Calculated properties

r2SCAN+rVV10 run on Al2Mg3Co6Si [Immm, No. 71] finished: calculated band gap = 0.00 eV
OFR2 run on CdO [I4/mcm, No. 140] finished: calculated band gap = 0.00 eV [measured: CdO (Fm-3m): optical gap 2.3 eV (undoped)]
HSE06 run on Co3Mn(100) [I4/mmm, No. 139], film thickness 8.6 Å finished: calculated band gap = 0.00 eV
HSE06 run on Al2CaO4 [P21/m, No. 11] finished: calculated band gap = 6.91 eV
HSE06 run on Ac2CsF7(100) [Cmmm, No. 65], film thickness 7.8 Å finished: calculated band gap = 7.39 eV
r2SCAN run on InAgAu(001) [P4/nmm, No. 129], film thickness 8.7 Å finished: calculated band gap = 0.00 eV
HISS+SOC run on CuLaCa2(110) [P4mm, No. 99], film thickness 7.6 Å finished: calculated band gap = 0.00 eV
HSE06 run on AlNi4Fe3 [I4/mmm, No. 139] finished: calculated band gap = 0.00 eV
LDA run on RhSn2 [I4/mcm], (101) surface, 6.4 Å film finished: calculated band gap = 0.00 eV [measured: bulk RhSn2 (C16, I4/mcm): band gap 0 eV (a metal, no gap)]
rVV10 run on TiTa2HfSe8 [Cm, No. 8], nanosheet, number of layers: 1 finished: calculated band gap = 0.00 eV
LDA run on Cu3Sn [Pm-3m], (111) surface, 8.8 Å film finished: calculated band gap = 0.00 eV [measured: bulk Cu3Sn (phase not stated): band gap 0 eV (a metal, no gap)]
PBEsol run on Pt5W(100) [Cmmm, No. 65], film thickness 5.8 Å finished: calculated band gap = 0.00 eV
HSE12s run on Zr2Co2Cu [P4/mbm], (100) surface, 13.2 Å film finished: calculated band gap = 0.00 eV
HSE06 run on Sn2In3Mg, (010) slab, ≈14-Å-thick layer, indices in the ordered crystal's lattice basis finished: calculated band gap = 0.00 eV
GW (G0W0 from r2SCAN) run on AlCoCl6 [C2, No. 5], nanosheet, number of layers: 3 finished: calculated band gap = 4.25 eV
PBEsol run on Ni3Si4(10-11) [R-3m, No. 166], film thickness 9.3 Å finished: calculated band gap = 0.00 eV
HSE06 run on Al2RhLa, (001) slab, around 11 Å in thickness, indices relative to the ordered structure's axes, outermost Al exchanged for Sn finished: calculated band gap = 0.00 eV
HSE06 run on AuNa2RbO2(010) [Pnnm, No. 58], film thickness 10.1 Å finished: calculated band gap = 2.37 eV
HSE06 run on Cu2HfS3 [P21/m], (010) surface, 3.6 Å film finished: calculated band gap = 2.25 eV
r2SCAN+rVV10+SOC run on TiHfS4 [P-1, No. 2] finished: calculated band gap = 0.52 eV
GW (G0W0 from r2SCAN) run on Al2InAs3(100) [Pmn21, No. 31], film thickness 6.2 Å finished: calculated band gap = 1.55 eV
PBEsol run on CuCaSb(11-20) [P63/mmc, No. 194], film thickness 4.4 Å finished: calculated band gap = 0.97 eV
r2SCAN run on InAg2, (001) slab, t_film ≈ 12 Å, surface ∥ parent {0001}_hex finished: calculated band gap = 0.00 eV
PBEsol+DMFT run on ReMoTaS6 [Cm, No. 8], nanosheet, number of layers: 1 finished: calculated band gap = 1.26 eV
HSE06 run on Ni4Ti2Hf2SiGe3 [Cm, No. 8] finished: calculated band gap = 0.81 eV
HSE06 run on ScGe [Pnma], (001) surface, 5.4 Å film finished: calculated band gap = 0.00 eV
rev-vdW-DF2 run on Nb5Ta4Ti [P4/mmm, No. 123] finished: calculated band gap = 0.00 eV
HSE06 run on SrZnF4 [I41/a], (001) surface, 8.7 Å film finished: calculated band gap = 7.24 eV
TASK run on pyrite-type SnN2 finished: calculated band gap = 2.03 eV
HSEsol run on Al4GaAsSb4(100) [Imm2, No. 44], film thickness 8.6 Å finished: calculated band gap = 1.36 eV
N12 run on In2Zn2O5(11-20) [R3m, No. 160], film thickness 5.2 Å finished: calculated band gap = 1.04 eV [measured: In2Zn2O5 (phase not stated): band gap 2.9 eV (3.6e+20 carriers per cm³)]
BLYP run on K2Na2HgAs2 [R-3m] finished: calculated band gap = 0.73 eV